{"compound": "Zn3Cu2Rh2", "space_group": "No. 166", "system": "Ru_{Rh}, 25% Ru", "method": "DFT-r2SCAN", "D(E) averaged from about 0.4 eV below to about 0.4 eV above E_F [states/eV per atom]": 0.576}
{"compound": "Zn4La", "space_group": "No. 63", "system": "V_{Zn}⁰ (site 1 of 3), 30-atom cell", "method": "DFT-HSE06", "D(E) averaged from about 0.4 eV below to about 0.4 eV above E_F [states/eV per atom]": 0.504}
{"compound": "Al3MoTi4", "space_group": "No. 8", "system": "V_{Ti}⁰ (next to 2 Al, 2 Mo and 8 Ti), 32-atom cell", "method": "DFT (LDA)", "D(E) averaged from about 0.4 eV below to about 0.4 eV above E_F [states/eV per atom]": 0.967}
{"compound": "Zn4Pd2Pt3(11-20)", "space_group": "No. 164", "system": "8.5 Å film", "method": "r2SCAN+D3(BJ)-ATM", "vacuum work function [eV]": 4.89}
{"compound": "Cu4AgTi3", "space_group": "No. 25", "method": "rev-vdW-DF2", "D(E) averaged from about 0.4 eV below to about 0.4 eV above E_F [states/eV per atom]": 0.819}
{"compound": "Sn2Hf2S5Se3", "space_group": "No. 156", "system": "As_{S} (site 4 of 5), 1 in 15", "method": "vdW-DF-cx", "remark": "doubtful", "total spin moment per cell [Bohr magnetons]": 0.001, "largest single-site spin moment (m_max) [Bohr magnetons]": 0.000}
{"compound": "Mn2AlB2 MAB phase", "space_group": "Cmmm", "system": "Pd substituting for Mn, 1 in 10", "method": "DFT-r2SCAN", "remark": "doubtful: it includes the strain energy of another functional's geometry", "substitutional energy [eV]": 1.28}
{"compound": "Si3C2Ge(010)", "space_group": "No. 8", "system": "9.3 Å film", "method": "DFT-HSE06", "theoretical band-gap energy [eV]": 0.00}
{"compound": "HgCd2S3(010)", "space_group": "No. 36", "system": "10.8 Å film", "method": "DFT-HSE06", "theoretical min. direct gap [eV]": 2.073}
{"compound": "GaS", "space_group": "No. 58", "system": "V_{Ga}⁰, 64-atom cell, S-rich", "method": "DFT-HSE06", "remark": "doubtful: it includes the strain energy of another functional's geometry", "formation energy E_f [eV]": 2.16}
{"compound": "TaMo2VS8", "space_group": "No. 156", "method": "r2SCAN+D3(BJ)", "cell length a [angstrom]": 3.211, "lattice parameter c [angstrom]": 24.44}
{"compound": "Zr6NiGe2", "space_group": "P-62m", "method": "DFT-r2SCAN", "ΔE_f [eV/atom]": -0.61}
{"compound": "AgNCO", "space_group": "No. 148", "system": "C_{N}⁰, 24-atom cell, from the pure elements", "method": "DFT-r2SCAN", "formation energy E_f [eV]": 0.35}
{"compound": "rhombohedral perovskite CuLaO3", "method": "MN15-L", "D(E) averaged from about 0.4 eV below to about 0.4 eV above E_F [states/eV per atom]": 0.229}
{"compound": "Ta4Sr3O12", "space_group": "No. 204", "system": "Zr_{Sr}, 1 in 6", "method": "r2SCAN+SOC", "remark": "doubtful: it includes the strain energy of another functional's geometry", "substitutional energy [eV]": 4.50}
{"compound": "Ga2Co3Mn", "space_group": "No. 164", "system": "V_{Co}⁰ (next to 4 Ga and 4 Mn), 36-atom cell", "method": "DFT-PBEsol", "D(E) averaged from about 0.4 eV below to about 0.4 eV above E_F [states/eV per atom]": 0.705, "spin polarization around the Fermi energy [%]": 32.84, "total spin moment per cell [Bohr magnetons]": 24.41, "largest single-site spin moment (m_max) [Bohr magnetons]": 2.988}